1. HCHO adsorbed at Ru(0001) with 3.1 nm⁻² of pre-adsorbed Me-amd, 1.59 nm² cell, Me-amd: N,N'-dimethylacetamidinate: optB88-vdW//rev-vdW-DF2 (remark: the same calculation in rev-vdW-DF2 missed its lab check on clean surfaces; the clean surface's cell may differ in width) shift in adsorption energy vs. the clean surface (positive if weaker) 0.25 eV
2. sinoite (Si2N2O), substitutional antimony on the silicon site, total magnetic moment 1 μB for q = -2 and 0 μB for q = -3, metastable configuration at q = -2: DD-r2SCAN + one-dimensional multiphonon theory with HSE06 coupling (remark: one charge is never the lowest (negative U); the same atoms are lower as another defect; the repulsion is overstated; such values missed their lab check badly, and real capture can be far faster) σn (direct multiphonon, 300 K, q = -2) 2.9e-21 cm²
3. amorphous indium gallium oxide with an atomic In:Ga ratio of 1:2, O atom (neighbours Ga at 1.85 Å (which has 4 O), Ga at 1.89 Å (4 O), Ga at 2.05 Å (5 O); 2.8 Å from the defect) at an O vacancy (charge +2; the missing O was bonded to 1 In and 2 Ga; nearest metals In at 2.1 Å, Ga at 2.2 Å, Ga at 2.4 Å, Ga at 3.0 Å and Ga at 3.7 Å): HSE06 ΔSCF on r2SCAN geometries (remark: not checked against measurements; a learned potential made the glass; includes a lasting rearrangement of the glass; without the cell's charged background, about 0.2 eV higher per unit of positive charge) core-electron binding energy shift ΔCEBE of O 1s from the O mean in the defect-free film 0.32 eV
4. Ge(100)-(2×1) with one SH and one H on each dimer, all SH on the same side of the dimer row, etch step (*Ge)2(*GeH)Ge(SH) + HF(g) + H2O(g) → (*Ge)(*GeH)GeF(SH) + *GeH + H2O(g) (HF breaking the Ge-Ge back bond, with H2O as the proton's relay), site Ge starting with bonds to S at 2.26 Å and to Ge at 2.45, 2.46, 2.50 Å, 1.28 nm² cell: transition-state theory on r2SCAN+rVV10 (remark: this method missed its lab check on barriers) log10 k_ads→TS (s⁻¹) at 25 °C, adsorbed state as reactant -18.2, log10 k_ads→TS (s⁻¹) at 250 °C, adsorbed state as reactant -5.6, log10 k_ads→TS (s⁻¹) at 600 °C, adsorbed state as reactant 1.1
5. GaN(10-10), with one OH on each top Ga and one H on each top N, band of the Ga-O stretch of OH bonded to Ga (mixed with the antisymmetric Ga-N stretch of NH bonded to three Ga; 6 modes per cell), 1.0 nm² cell: rev-vdW-DF2 (remark: not checked against measurements) IIR per cell (E ⊥ surface) 110 km/mol
6. C on Se's site in free-standing monolayer GeSe (puckered): HSE06 hybrid DFT (remark: a charge is only barely stable; such values missed their lab check) (-/2-) thermodynamic transition level above the valence band edge 1.81 eV, (-/2-) thermodynamic transition level below the conduction band edge 0.10 eV, absolute (-1/-2) transition level (vacuum level = 0) -3.30 eV
7. amorphous indium gallium oxide with an atomic In:Ga ratio of 1:1, O atom (bonded to 1 In and 2 Ga; 2.01 Å from the defect) at an O vacancy holding two H (charge 0; as two H on metals; the missing O was bonded to 3 Ga; nearest metals Ga at 1.6 Å, Ga at 2.1 Å, Ga at 2.4 Å, In at 3.3 Å and Ga at 3.4 Å): HSE06 on r2SCAN geometries (remark: such values missed their lab check; a learned potential made the glass; includes a lasting rearrangement of the glass) nuclear quadrupole coupling constant C_Q of ¹⁷O 5.92 MHz
8. low quartz (SiO2), substitutional arsenic on the silicon site paired with substitutional carbon on the oxygen site, total magnetic moment 0 μB for q = -1 and 1 μB for q = -2, metastable configuration at q = -1: HSE06 hybrid DFT (remark: it has rearranged away from the named sites; one charge is never the lowest (negative U); the pair isn't bound at some charges) configuration coordinate displacement ΔQ for the -1/-2 transition 5.53 amu^½ Å, max. atomic displacement, -1/-2 0.46 angstrom
9. amorphous gallium zinc oxide with an atomic Ga:Zn ratio of 1:5, Zn atom (bonded to 4 O; 2.55 Å from the defect) at interstitial H (charge +1; as a hydroxyl; nearest metals Zn at 2.5 Å, Ga at 2.5 Å, Zn at 2.5 Å, Zn at 2.6 Å and Zn at 2.7 Å): r2SCAN meta-GGA (remark: not checked against measurements; a learned potential made the glass; without the cell's charged background, about 0.2 eV higher per unit of positive charge; with the core hole its sign may differ) initial-state zinc 1s core-electron binding energy minus its mean value in the film without defects 0.06 eV, change in the atom's initial-state Zn 1s binding energy on introducing the defect 0.21 eV
10. interstitial-type O defect near the boundary of non-crystalline ZrO2 on non-crystalline Al2O3, z = 2.6 Å into a-Al2O3 (z = 0 at interface 2), bonding neighbors: q = +2, 2 Al + 1 O, and q = -2, 3 Al: HISS (remark: one site in one model; shallow levels aren't counted; the defect moves or rebonds away from this site; its depth differs with its charge) equilibrium trap charge state with EF at Ev of a-ZrO2 2 e, stable charge state with the Fermi level at the conduction band minimum of a-ZrO2 -2 e
11. [WO2(H2PO4)2(OH)(H2O)]⁻ in aqueous solution, distorted octahedral, singlet, ligand bound by 2 phosphoryl O, protonated at phosphoryl O ×4; ligand, in any protonation state: phosphate: ωB97M-V/SMD//B3LYP-D4 with no outer waters lowest tungsten–phosphoryl O Wiberg bond order 0.36, maximum Wiberg bond index between W and ligand phosphoryl O 0.51, WBI_min(W–O_oxo) 1.67, largest Wiberg index of the W–oxido bonds 1.68, Wiberg bond order of the W–hydroxide bond 0.79, Wiberg bond order between W and coordinated water 0.17
12. Co_i in amorphous Na2Si2O5, averaged over the lowest-energy site in each cell: PBEsol on r2SCAN geometries (remark: not checked against measurements; a learned potential made the glass; inside a band) (3+/2+) thermodynamic transition level above the valence band edge -0.49 eV